Calculated properties

At the r²SCAN+rVV10 level, an unsupported (101) nanosheet comprising 3 cationic layers of t-Hf0.5Zr0.5O2 (P42/nmc) (top and bottom each with 4 replacement(s) of one O by 2 F per 45 Å² cell, alternating atomic layers of Hf and Zr, (hkl) in the 3.6 × 3.6 × 5.2 Å setting) (remark: not checked against measurements; it may have no barrier to the lower form; only metastable) shows a mean bond length of F bound to 1 cation (at the face with the lower vacuum level) of 1.88 Å, a mean Bader charge of F bound to 1 cation (at the face with the lower vacuum level) of -0.64 e, an average bond length d_avg of F coordinated to 3 metal atoms at the surface with lower E_vac of 2.19 angstrom, a mean net Bader charge of F with 3 nearest-neighbor cations at the face with the lower E_vac of -0.76 e, an average bond length d_avg of O coordinated to 3 metal atoms at the surface with lower E_vac of 2.14 angstrom and a mean net Bader charge of O with 3 nearest-neighbor cations at the face with the lower E_vac of -1.32 e.